r2SCAN with semicore states run on amorphous In-Ga-Zn-O (In:Ga:Zn = 2:3:1), In atom (bonded to 5 O at 2.07 to 2.34 Å), pristine, quenched model 8 (remark: such values missed their lab check, which had only other elements; a learned potential made the glass) finished: ¹¹⁵In quadrupole coupling C_Q (eQV_zz/h) = 339 MHz
r2SCAN with semicore states run on In₂O₃ in the amorphous phase, In atom (bonded to 5 O at 2.08 to 2.19 Å), pristine, quenched model 6 (remark: such values missed their lab check, which had only other elements; a learned potential made the glass) finished: ¹¹⁵In quadrupole coupling C_Q (eQV_zz/h) = 281 MHz
LAK on r2SCAN geometries run on amorphous oxide of In and Zn in the atomic ratio 5:1, In atom (bonded to 5 O at 2.06 to 2.18 Å), pristine, quenched model 6 (remark: such values missed their lab check, which had only other elements; a learned potential made the glass) finished: ¹¹⁵In quadrupole coupling C_Q (eQV_zz/h) = 117 MHz
r2SCAN with semicore states run on amorphous oxide of In and Zn in the atomic ratio 2:1, In atom (bonded to 5 O at 2.05 to 2.23 Å), pristine, quenched model 3 (remark: such values missed their lab check, which had only other elements; a learned potential made the glass) finished: ¹¹⁵In quadrupole coupling C_Q (eQV_zz/h) = -246 MHz
HSE06 on r2SCAN geometries run on amorphous oxide of In and Ga in the atomic ratio 2:1, In atom (with a share of the trapped electrons; neighbours O at 2.14, 2.19, 2.23, 2.27 and 2.44 Å; nearest metal Ga at 3.14 Å; 2.06 Å from the defect) at an O vacancy (charge 0; the missing O was bonded to 2 In and 2 Ga; nearest metals Ga at 1.6 Å, In at 2.1 Å, Ga at 2.2 Å, In at 2.4 Å and Ga at 3.4 Å) (remark: such values missed their lab check, which had only other elements; a learned potential made the glass; the structure isn't a minimum in HSE06; the sign means little, as η is near 1) finished: ¹¹⁵In quadrupole coupling C_Q (eQV_zz/h) = 122 MHz, asymmetry parameter of the nuclear quadrupole interaction = 0.92
r²SCAN run on amorphous In-Ga-Zn-O (In:Ga:Zn = 2:1:3), In atom (bonded to 5 O; 2.51 Å from the defect) (the higher in coupling of 2 such) at interstitial H (charge -1; as H on metal; nearest metals In at 1.9 Å, In at 2.5 Å, In at 2.5 Å, Zn at 2.5 Å and Ga at 2.7 Å) (remark: such values missed their lab check, which had only other elements; a learned potential made the glass; usually not the lowest form at this charge) finished: ¹¹⁵In quadrupole coupling C_Q (eQV_zz/h) = 175 MHz, asymmetry parameter of the nuclear quadrupole interaction = 0.63
HSE06 on r2SCAN geometries run on amorphous In-Ga-Zn-O (In:Ga:Zn = 10:1:1), In atom (bonded to 5 O; 3.40 Å from the defect) at an O vacancy with one H 2.6 Å away (charge -1; as H on metal; the missing O was bonded to 3 In; the metals nearest to the vacant site are In at 1.9 Å, In at 2.2 Å, In at 2.3 Å, In at 2.9 Å and Zn at 3.2 Å) (remark: such values missed their lab check, which had only other elements; a learned potential made the glass; it may ionize in a larger cell; metals trap two of the electrons, and in HSE06 such forms are almost never as stable as charge +1) finished: ¹¹⁵In quadrupole coupling C_Q (eQV_zz/h) = 188 MHz